DFT results

Ta3N5 (amorphous), one He atom, most favorable site in one cell, center to nearest glass atom 2.37 Å before insertion, shortest contact after insertion 2.45 Å for He–N, no thermal motion by r2SCAN+rVV10 (remark: a learned potential made the glass) -> harmonic wavenumber of the guest with the glass held still (highest mode) 400 cm-1, harmonic wavenumber of the guest with the glass held still (2nd highest mode) 270 cm-1, harmonic wavenumber of the guest with the glass held still (3rd highest mode) 190 cm-1
TiSi2O6 (amorphous), one CH4 molecule, at one cell's bottleneck, in a ring of 1 Ti, 7 Si and 8 O atoms, centred 1.74 Å from the nearest atom of the undisturbed glass, closest contact H to O 2.19 Å, at the transition state by r2SCAN+rVV10 (remark: a learned potential made the glass) -> harmonic wavenumber of the guest with the glass held still (7th highest mode) 1360 cm-1, harmonic wavenumber of the guest with the glass held still (8th highest mode) 1350 cm-1, harmonic wavenumber of the guest with the glass held still (9th highest mode) 1350 cm-1, harmonic wavenumber of the guest with the glass held still (10th highest mode) 490 cm-1, harmonic wavenumber of the guest with the glass held still (11th highest mode) 450 cm-1, harmonic wavenumber of the guest with the glass held still (12th highest mode) 390 cm-1
glassy SiO_x at x = 1.75 (Si40O70 structural model), one N2 molecule, at one cell's bottleneck, in a ring of 8 Si and 8 O atoms, centred 2.34 Å from the nearest atom of the undisturbed glass, closest contact N to O 2.64 Å, at the transition state by r2SCAN+rVV10 (remark: the glass is a bond-switching model) -> harmonic wavenumber of the guest with the glass held still (highest mode) 2500 cm-1, harmonic wavenumber of the guest with the glass held still (2nd highest mode) 230 cm-1, harmonic wavenumber of the guest with the glass held still (3rd highest mode) 190 cm-1, harmonic wavenumber of the guest with the glass held still (4th highest mode) 160 cm-1, harmonic wavenumber of the guest with the glass held still (5th highest mode) 100 cm-1
borosilicate glass with four B to 15 Si (modelled as Si30B8O72), one H2O molecule, at one cell's bottleneck, in a ring of 8 Si, 2 B and 10 O atoms, centred 2.24 Å from the nearest atom of the undisturbed glass, closest contact H to O 2.07 Å, at the transition state by r2SCAN+rVV10 (remark: the glass is a bond-switching model) -> harmonic wavenumber of the guest with the glass held still (7th highest mode) 230 cm-1, harmonic wavenumber of the guest with the glass held still (8th highest mode) 100 cm-1
La2O3 (amorphous), one He atom, most favorable site in one cell, center to nearest glass atom 2.62 Å before insertion, shortest contact after insertion 2.68 Å for He–O, no thermal motion by r2SCAN+rVV10 (remark: a learned potential made the glass) -> harmonic wavenumber of the guest with the glass held still (highest mode) 300 cm-1, harmonic wavenumber of the guest with the glass held still (2nd highest mode) 270 cm-1, harmonic wavenumber of the guest with the glass held still (3rd highest mode) 120 cm-1
ZnSnO3 (amorphous), one H2O molecule, most favorable site in one cell, center to nearest glass atom 2.42 Å before insertion, shortest contact after insertion 1.71 Å for H–O, no thermal motion by r2SCAN+rVV10 (remark: a learned potential made the glass; for the intact gas, which may also react with the glass; the energy may include a settling of the glass; a lower site may be missing) -> harmonic wavenumber of the guest with the glass held still (highest mode) 3220 cm-1, harmonic wavenumber of the guest with the glass held still (2nd highest mode) 3180 cm-1, harmonic wavenumber of the guest with the glass held still (3rd highest mode) 1650 cm-1, harmonic wavenumber of the guest with the glass held still (4th highest mode) 900 cm-1, harmonic wavenumber of the guest with the glass held still (5th highest mode) 790 cm-1, harmonic wavenumber of the guest with the glass held still (6th highest mode) 750 cm-1
amorphous Y2O3, one Ar atom, at one cell's bottleneck, in a ring of 5 Y and 5 O atoms, centred 1.61 Å from the nearest atom of the undisturbed glass, closest contact Ar to O 2.66 Å, at the transition state by r2SCAN+rVV10 (remark: a learned potential made the glass; bonds of the glass change; one of the path's saddles is unconfirmed, so the barrier may be too low; a lower path may be missing) -> harmonic wavenumber of the guest with the glass held still (highest mode) 260 cm-1, harmonic wavenumber of the guest with the glass held still (2nd highest mode) 180 cm-1
HfAl2O5 (amorphous), one triplet O2 molecule, at one cell's bottleneck, in a ring of 4 Al, 1 Hf and 5 O atoms, centred 1.74 Å from the nearest atom of the undisturbed glass, closest contact O to O 2.27 Å, at the transition state by r2SCAN+rVV10 (remark: a learned potential made the glass; the search can miss sites where the gas takes an electron or reacts; for the intact gas, which may also react with the glass) -> harmonic wavenumber of the guest with the glass held still (highest mode) 1390 cm-1, harmonic wavenumber of the guest with the glass held still (2nd highest mode) 420 cm-1, harmonic wavenumber of the guest with the glass held still (3rd highest mode) 340 cm-1, harmonic wavenumber of the guest with the glass held still (4th highest mode) 310 cm-1, harmonic wavenumber of the guest with the glass held still (5th highest mode) 230 cm-1
amorphous Si36O75H6 cell representing SiO2 with one OH per six silicon atoms, one CO2 molecule, at one cell's bottleneck, in a ring of 11 Si and 11 O atoms, centred 1.91 Å from the nearest atom of the undisturbed glass, closest contact O to H 2.18 Å, at the transition state by r2SCAN+rVV10 (remark: the glass is a bond-switching model) -> harmonic wavenumber of the guest with the glass held still (highest mode) 2440 cm-1, harmonic wavenumber of the guest with the glass held still (2nd highest mode) 1370 cm-1, harmonic wavenumber of the guest with the glass held still (3rd highest mode) 620 cm-1, harmonic wavenumber of the guest with the glass held still (4th highest mode) 580 cm-1, harmonic wavenumber of the guest with the glass held still (5th highest mode) 290 cm-1, harmonic wavenumber of the guest with the glass held still (6th highest mode) 250 cm-1
amorphous GeSe2, one triplet O2 molecule, at one cell's lowest site, centred 3.42 Å from the nearest atom of the undisturbed glass, closest contact O to Se 3.30 Å, at rest by r2SCAN+rVV10 (remark: a learned potential made the glass; the search can miss sites where the gas takes an electron or reacts) -> harmonic wavenumber of the guest with the glass held still (highest mode) 1600 cm-1, harmonic wavenumber of the guest with the glass held still (2nd highest mode) 80 cm-1, harmonic wavenumber of the guest with the glass held still (3rd highest mode) 70 cm-1, harmonic wavenumber of the guest with the glass held still (4th highest mode) 60 cm-1, harmonic wavenumber of the guest with the glass held still (5th highest mode) 50 cm-1, harmonic wavenumber of the guest with the glass held still (6th highest mode) 30 cm-1